| Compound | Space group | Functional | Electron effective mass [electron masses] |
|---|---|---|---|
| Zr2SrBaO6 | P4/mmm | DFT (r2SCAN) | 0.51 |